{"compound": "clean Cu(111) surface versus an a-SiO2 surface with 4.1 OH groups per nm²", "system": "initial uptake of (cyclopentadienyl)tris(dimethylamido)hafnium after the inhibitor pivalic acid (100 Pa; a layer with a one-molecule gap in each cell wherever it stays), p_precursor = 10 Pa", "method": "transition-state theory on r2SCAN+rVV10 (no better than guessing on published processes)", "remark": "this method missed its lab check on sticking probabilities; first steps on ideal surfaces, not a film's selectivity; one patch of a glass that a learned potential made; the slab has a lower form; this approach missed its lab check on selectivity; uptake on Cu(111) is rough; uptake on SiO2 is rough", "lg of the substrate-to-substrate uptake rate ratio, Cu(111) divided by SiO2, T = 150 °C": 0.5, "lg of the substrate-to-substrate uptake rate ratio, Cu(111) divided by SiO2, T = 250 °C": 0.8}
{"compound": "amorphous InGaZnO_x (In/Ga/Zn molar ratio 1/3/2)", "system": "O atom (bonded to 1 Ga and 2 Zn; 2.93 Å from the defect) at an O vacancy (charge 0; the missing O was bonded to 2 Ga and 1 Zn; nearest metals Ga at 1.6 Å, Ga at 1.7 Å, Zn at 1.8 Å, Ga at 3.7 Å and Zn at 3.9 Å)", "method": "r2SCAN", "remark": "not checked against measurements; a learned potential made the glass; with the core hole its sign may differ", "initial-state contribution to the O 1s binding energy shift from the average over O atoms in the defect-free film [eV]": -0.68, "ΔE_B(O 1s, initial state) with respect to the same site in the defect-free cell [eV]": 0.03}